Q: What does rev-vdW-DF2 give for the elementary step Ru(cyclo[C(CH2CH2)CHCHCHCH])(ads) → Ru(ads) + cyclo[C(CH2CH2)CHCHCHCH](ads) on the Ru(10-11) surface (remark: this method puts whole depositions too far uphill)?
A: The reaction energy (each species adsorbed separately) is -0.20 eV.